Within r2SCAN meta-GGA, Ag₃Au₂Ga₃ (Cmcm) is found to have a unscreened plasma energy of free electrons of 5.27 eV, a least unscreened plasma energy over polarisations of 5.08 eV, a lowest plasmon of 11.22 eV, a plasmonic quality −ε1/ε2 at 633 nm of 0.93, a sunlight absorbed by an opaque piece of 25 % and a daylight through a 10 nm film of 21 %.
Within r2SCAN meta-GGA, Nb2V3Pt (P63/mmc) is found to have a unscreened plasma energy of free electrons of 3.10 eV, a least unscreened plasma energy over polarisations of 2.80 eV, a lowest plasmon of 9.66 eV, a sunlight absorbed by an opaque piece of 38 %, a daylight through a 10 nm film of 14 % and a width of hyperbolic range of 0.00 eV.
HfRhAu₂ (P4/nmm) was studied in r2SCAN meta-GGA, where its unscreened plasma energy of free electrons equals 5.00 eV, its lowest plasmon equals 11.97 eV, its sunlight absorbed by an opaque piece equals 45 %, its daylight through a 10 nm film equals 24 %, its width of hyperbolic range equals 0.00 eV and its mean interband ε2 from 800 to 2500 nm equals 25.
Within r2SCAN meta-GGA, TaNbPd₂B₂ (Amm2) is found to have a unscreened plasma energy of free electrons of 4.50 eV, a least unscreened plasma energy over polarisations of 2.83 eV, a lowest plasmon of 18.75 eV, a sunlight absorbed by an opaque piece of 43 %, a daylight through a 10 nm film of 18 % and a width of hyperbolic range of 0.00 eV.
Within r2SCAN meta-GGA, HfCoB3 (Cmcm) is found to have a unscreened plasma energy of free electrons of 2.59 eV, a least unscreened plasma energy over polarisations of 2.32 eV, a lowest plasmon of 22.89 eV, a sunlight absorbed by an opaque piece of 46 %, a daylight through a 10 nm film of 19 % and a width of hyperbolic range of 0.00 eV.
Within r²SCAN+rVV10, AgSn₂Sb₂ (C2/m) is found to have a unscreened plasma energy of free electrons of 4.84 eV, a least unscreened plasma energy over polarisations of 4.34 eV, a lowest plasmon of 13.81 eV, a sunlight absorbed by an opaque piece of 38 %, a daylight through a 10 nm film of 10 % and a width of hyperbolic range of 0.00 eV.
BaAgIn₃ (I4mm) was studied in r2SCAN meta-GGA, where its unscreened plasma energy of free electrons equals 5.26 eV, its least unscreened plasma energy over polarisations equals 4.57 eV, its lowest plasmon equals 10.22 eV, its plasmonic quality −ε1/ε2 at 633 nm equals 0.39, its sunlight absorbed by an opaque piece equals 38 % and its daylight through a 10 nm film equals 30 %.
Ru₄CuGa₅ (P4/mmm) was studied in r2SCAN meta-GGA, where its unscreened plasma energy of free electrons equals 5.47 eV, its least unscreened plasma energy over polarisations equals 3.64 eV, its lowest plasmon equals 19.57 eV, its sunlight absorbed by an opaque piece equals 42 %, its daylight through a 10 nm film equals 35 % and its width of hyperbolic range equals 0.00 eV.
PtVSe₅ (Cmcm) was studied in r²SCAN+rVV10, where its unscreened plasma energy of free electrons equals 3.17 eV, its least unscreened plasma energy over polarisations equals 0.62 eV, its lowest plasmon equals 21.00 eV, its sunlight absorbed by an opaque piece equals 52 %, its daylight through a 10 nm film equals 29 % and its width of hyperbolic range equals 0.47 eV.
Within r2SCAN meta-GGA, Nb₂AuSn (P4/mmm) is found to have a unscreened plasma energy of free electrons of 4.58 eV, a least unscreened plasma energy over polarisations of 3.58 eV, a lowest plasmon of 15.97 eV, a plasmonic quality −ε1/ε2 at 633 nm of 0.06, a sunlight absorbed by an opaque piece of 43 % and a daylight through a 10 nm film of 28 %.
HfZrMo (I4mm) was studied in r2SCAN meta-GGA, where its unscreened plasma energy of free electrons equals 4.48 eV, its least unscreened plasma energy over polarisations equals 3.50 eV, its lowest plasmon equals 12.84 eV, its sunlight absorbed by an opaque piece equals 42 %, its daylight through a 10 nm film equals 24 % and its width of hyperbolic range equals 0.00 eV.
Within r2SCAN meta-GGA, Ba₂MgAg₂ (C2/m) is found to have a unscreened plasma energy of free electrons of 2.70 eV, a least unscreened plasma energy over polarisations of 2.42 eV, a lowest plasmon of 7.86 eV, a plasmonic quality −ε1/ε2 at 633 nm of 0.92, a sunlight absorbed by an opaque piece of 35 % and a daylight through a 10 nm film of 46 %.
MgPd2Au6 (P42/mnm) was studied in r2SCAN meta-GGA, where its unscreened plasma energy of free electrons equals 5.90 eV, its least unscreened plasma energy over polarisations equals 5.68 eV, its plasmonic quality −ε1/ε2 at 633 nm equals 0.64, its sunlight absorbed by an opaque piece equals 30 %, its daylight through a 10 nm film equals 36 % and its width of hyperbolic range equals 0.00 eV.
Within r2SCAN meta-GGA, MgZrPd₆ (P4/mmm) is found to have a unscreened plasma energy of free electrons of 4.22 eV, a least unscreened plasma energy over polarisations of 4.11 eV, a lowest plasmon of 9.10 eV, a sunlight absorbed by an opaque piece of 43 %, a daylight through a 10 nm film of 12 % and a width of hyperbolic range of 0.00 eV.
hcp holmium was studied in r2SCAN meta-GGA, where its unscreened plasma energy of free electrons equals 3.35 eV, its least unscreened plasma energy over polarisations equals 3.14 eV, its lowest plasmon equals 7.56 eV, its sunlight absorbed by an opaque piece equals 45 %, its daylight through a 10 nm film equals 24 % and its width of hyperbolic range equals 0.00 eV.
Ti2Cu3Ga3 (Pmmm) was studied in r2SCAN meta-GGA, where its unscreened plasma energy of free electrons equals 3.84 eV, its least unscreened plasma energy over polarisations equals 3.63 eV, its lowest plasmon equals 15.77 eV, its sunlight absorbed by an opaque piece equals 46 %, its daylight through a 10 nm film equals 32 % and its width of hyperbolic range equals 0.00 eV.
Within r2SCAN meta-GGA, Sc₂PdIn (P4/mmm) is found to have a unscreened plasma energy of free electrons of 4.48 eV, a least unscreened plasma energy over polarisations of 4.34 eV, a lowest plasmon of 12.27 eV, a sunlight absorbed by an opaque piece of 48 %, a daylight through a 10 nm film of 39 % and a width of hyperbolic range of 0.00 eV.
Co₂AsTe₂ (P6₃/mmc) was studied in r²SCAN+rVV10, where its unscreened plasma energy of free electrons equals 3.65 eV, its least unscreened plasma energy over polarisations equals 2.30 eV, its lowest plasmon equals 6.88 eV, its plasmonic quality −ε1/ε2 at 633 nm equals 0.09, its sunlight absorbed by an opaque piece equals 46 % and its daylight through a 10 nm film equals 31 %.
Within r2SCAN meta-GGA, TiPdAuAl (F4̄3m) is found to have a unscreened plasma energy of free electrons of 4.49 eV, a lowest plasmon of 13.07 eV, a sunlight absorbed by an opaque piece of 48 %, a daylight through a 10 nm film of 33 % and a mean interband ε2 from 800 to 2500 nm of 27.
Y₃Se₂S (P3̄m1) was studied in r2SCAN meta-GGA, where its unscreened plasma energy of free electrons equals 5.56 eV, its least unscreened plasma energy over polarisations equals 5.45 eV, its lowest plasmon equals 2.87 eV, its width of clear window above plasmon equals 0.00 eV, its plasmonic quality −ε1/ε2 at 633 nm equals 2.6 and its sunlight absorbed by an opaque piece equals 28 %.
RbTl4F12 (Im-3m) was studied in r2SCAN meta-GGA, where its unscreened plasma energy of free electrons equals 2.70 eV, its lowest plasmon equals 1.72 eV, its interband onset equals 4.63 eV, its width of clear window above plasmon equals 2.91 eV, its sunlight absorbed by an opaque piece equals 59 % and its daylight through a 10 nm film equals 99 %.
Within r2SCAN meta-GGA, CaAu₂In₄ (Cmmm) is found to have a unscreened plasma energy of free electrons of 6.06 eV, a least unscreened plasma energy over polarisations of 4.15 eV, a lowest plasmon of 10.95 eV, a plasmonic quality −ε1/ε2 at 633 nm of 0.99, a sunlight absorbed by an opaque piece of 22 % and a daylight through a 10 nm film of 16 %.
Within r2SCAN meta-GGA, BaCa2LaRu (P4/mmm) is found to have a unscreened plasma energy of free electrons of 2.58 eV, a least unscreened plasma energy over polarisations of 2.25 eV, a lowest plasmon of 10.60 eV, a plasmonic quality −ε1/ε2 at 633 nm of 0.19, a sunlight absorbed by an opaque piece of 45 % and a daylight through a 10 nm film of 34 %.
Ni₈B₂As (C2/m) was studied in r2SCAN meta-GGA, where its unscreened plasma energy of free electrons equals 3.71 eV, its least unscreened plasma energy over polarisations equals 2.91 eV, its lowest plasmon equals 18.64 eV, its plasmonic quality −ε1/ε2 at 633 nm equals 0.32, its sunlight absorbed by an opaque piece equals 37 % and its daylight through a 10 nm film equals 24 %.
Ca₂Au₃Zn₄Ga (P4̄m2) was studied in r2SCAN meta-GGA, where its unscreened plasma energy of free electrons equals 5.58 eV, its least unscreened plasma energy over polarisations equals 3.71 eV, its lowest plasmon equals 10.64 eV, its plasmonic quality −ε1/ε2 at 633 nm equals 1.3, its sunlight absorbed by an opaque piece equals 24 % and its daylight through a 10 nm film equals 30 %.
Rb₂Au₂Pb (C2/c) was studied in r2SCAN meta-GGA, where its unscreened plasma energy of free electrons equals 1.94 eV, its least unscreened plasma energy over polarisations equals 1.64 eV, its lowest plasmon equals 7.06 eV, its sunlight absorbed by an opaque piece equals 53 %, its daylight through a 10 nm film equals 39 % and its width of hyperbolic range equals 0.00 eV.
Within r2SCAN meta-GGA, HfCo₂Au (P4/mmm) is found to have a unscreened plasma energy of free electrons of 3.01 eV, a least unscreened plasma energy over polarisations of 2.77 eV, a lowest plasmon of 14.74 eV, a sunlight absorbed by an opaque piece of 43 %, a daylight through a 10 nm film of 11 % and a width of hyperbolic range of 0.00 eV.
Ni2TaAl (Fm-3m) was studied in r2SCAN meta-GGA, where its unscreened plasma energy of free electrons equals 4.20 eV, its lowest plasmon equals 16.69 eV, its sunlight absorbed by an opaque piece equals 50 %, its daylight through a 10 nm film equals 25 % and its mean interband ε2 from 800 to 2500 nm equals 26.
Within r2SCAN meta-GGA, La2MgPt3Sn4 (P-4m2) is found to have a unscreened plasma energy of free electrons of 4.36 eV, a least unscreened plasma energy over polarisations of 3.31 eV, a lowest plasmon of 13.04 eV, a sunlight absorbed by an opaque piece of 46 %, a daylight through a 10 nm film of 29 % and a width of hyperbolic range of 0.00 eV.
Within r2SCAN meta-GGA, MnCoRuGe (F4̄3m) is found to have a unscreened plasma energy of free electrons of 3.67 eV, a lowest plasmon of 19.84 eV, a sunlight absorbed by an opaque piece of 48 %, a daylight through a 10 nm film of 18 % and a mean interband ε2 from 800 to 2500 nm of 20.
Within r2SCAN meta-GGA, Ag₅Au₅Ga₂ (C2/m) is found to have a unscreened plasma energy of free electrons of 6.71 eV, a least unscreened plasma energy over polarisations of 6.09 eV, a plasmonic quality −ε1/ε2 at 633 nm of 1.8, a sunlight absorbed by an opaque piece of 20 %, a daylight through a 10 nm film of 35 % and a width of hyperbolic range of 0.00 eV.
Within r2SCAN meta-GGA, RhZnIn (P-62m) is found to have a unscreened plasma energy of free electrons of 5.46 eV, a least unscreened plasma energy over polarisations of 5.10 eV, a lowest plasmon of 12.76 eV, a plasmonic quality −ε1/ε2 at 633 nm of 0.28, a sunlight absorbed by an opaque piece of 36 % and a daylight through a 10 nm film of 25 %.